Calculated properties

r2SCAN+U+rVV10 run on InCrBr6 in C2 finished: theoretical 1L band gap = 2.50 eV, theoretical monolayer direct band gap = 2.53 eV
HSE06 run on HfInF₅ in Immm, orthorhombic finished: theoretical 1L band gap = 5.26 eV
HSE06 run on ULi₂I₆ in P-31c, trigonal finished: theoretical 1L band gap = 2.71 eV
r2SCAN+U+rVV10 run on CoSb₂F₁₂ in P-1, triclinic finished: theoretical 1L band gap = 3.96 eV, theoretical Eg (monolayer, with SOC) = 3.96 eV
HSE06 run on PbAc2Br8 in C2/m finished: theoretical 1L band gap = 4.18 eV
HSE06 run on GeSiS₃ in P2₁/c, monoclinic finished: theoretical 1L band gap = 3.31 eV
HSE06 run on PuSbI6 in C2 finished: theoretical 1L band gap = 2.72 eV
HSE06 run on NiSeO₃ in C2/m, monoclinic finished: theoretical 1L band gap = 4.61 eV
HSE06 run on NbTe₂ in P6₃/mmc, hexagonal, layer: kind 2 of 2 finished: theoretical 1L band gap = 0.41 eV
HSE06 run on ThPoO in P4/nmm finished: theoretical 1L band gap = 1.39 eV
r2SCAN+rVV10 run on CuGeSe₃ in P2₁/m, monoclinic finished: theoretical 1L band gap = 0.00 eV
r2SCAN+rVV10 run on Te₂Se in P6₃mc, hexagonal finished: theoretical 1L band gap = 0.93 eV, theoretical monolayer direct band gap = 1.19 eV
r2SCAN+rVV10 run on SiAs in C2/m, monoclinic finished: theoretical 1L band gap = 2.02 eV, theoretical monolayer direct band gap = 2.15 eV
HSE06 run on LiTl3S2 in C2/m finished: theoretical 1L band gap = 2.34 eV
HSE06 run on Cu2ReCl6 in R-3 finished: theoretical 1L band gap = 2.26 eV
HSE06 run on GaTeCl in Pnnm finished: theoretical 1L band gap = 3.20 eV